Calculated properties

[rev-vdW-DF2 on r2SCAN+rVV10 geometries] amorphous HfO2 network, one Kr atom, at the bottleneck of one cell, in a ring of 6 Hf and 6 O atoms, centered 0.51 Å from the nearest atom of the unperturbed glass, shortest contact Kr–Hf 2.55 Å (remark: not checked against measurements; a learned potential made the glass; bonds of the glass change; one of the path's saddles is unconfirmed, so the barrier may be too low; a lower path may be missing): Ea for permeation (highest transition state on the easiest route through the glass vs. the free gas) = 6.41 eV, Ea for diffusion (highest transition state on the easiest route through the glass vs. the most stable site) = 3.30 eV
[PBE0-D3(BJ) on r2SCAN+rVV10 geometries] organosilicate glass (SiCOH) with two methyl groups to three Si (modelled as Si27C18O45H54), one Ar atom, at one cell's bottleneck, centred 1.77 Å from the nearest atom of the undisturbed glass, closest contact Ar to H 2.46 Å (remark: not checked against measurements; the glass is a bond-switching model; what the saddle joins is unconfirmed; the top is approximate, as no saddle converged): Ea for permeation (highest transition state on the easiest route through the glass vs. the free gas) = 0.19 eV, Ea for diffusion (highest transition state on the easiest route through the glass vs. the most stable site) = 0.37 eV